DFT results

Crystal  Symmetry  Functional  Remark  Result
ZrAsTe  #71  Boltzmann equation in r2SCAN+rVV10  without scattering by electrons; metallic, and in good metals electrons carry most of the heat; the lattice part leaves out scattering by electrons, so may be too high  ratio of maximum to minimum directional lattice thermal conductivity at 300 K from the Boltzmann transport equation with the r2SCAN functional 2.08; lowest principal lattice thermal conductivity at 300 K from the phonon Boltzmann equation with r2SCAN force constants 7.35 W m⁻¹ K⁻¹; directionally averaged lattice thermal conductivity κL at 300 K from the r2SCAN phonon BTE 10.46 W m⁻¹ K⁻¹
Mg6SeS5  C2/m  Boltzmann equation in r2SCAN  -  ratio of maximum to minimum directional lattice thermal conductivity at 300 K from the Boltzmann transport equation with the r2SCAN functional 1.10; lowest principal lattice thermal conductivity at 300 K from the phonon Boltzmann equation with r2SCAN force constants 6.06 W m⁻¹ K⁻¹; mean ratio of phonon line width to phonon frequency at 300 K (DFT-BTE, r2SCAN) 1.74 %; directionally averaged lattice thermal conductivity κL at 300 K from the r2SCAN phonon BTE 6.27 W m⁻¹ K⁻¹; average lattice thermal conductivity at 300 K for a grain size of 20 nm (r2SCAN) 2.83 W m⁻¹ K⁻¹